| Crystal | Symmetry | Method | Volume [Å³ per atom] |
|---|---|---|---|
| LuScCu2Si2 | P-6m2 | r2SCAN | 16.3 |
| BiMn2O2(PO4) | Cmc21 | r2SCAN+U | 13.2 |